Computed values

Crystal & System & Method & Remark & Zn 1s binding energy shift without final-state effects, relative to the Zn average in the defect-free film [eV] & Zn 1s binding energy shift in the initial-state approximation, relative to the same atom without the defect [eV] \\
\hline
a-InGaZnO$_{4}$ & Zn atom (bonded to 4 O; 2.76 Å from the defect) at interstitial H (charge +1; as a hydroxyl; nearest metals Zn at 2.3 Å, In at 2.5 Å, Zn at 2.6 Å, Ga at 2.6 Å and Zn at 2.8 Å) & DFT-r2SCAN & not checked against measurements; a learned potential made the glass; without the cell's charged background, about 0.2 eV higher per unit of positive charge; with the core hole its sign may differ & 0.36 & 0.05 \\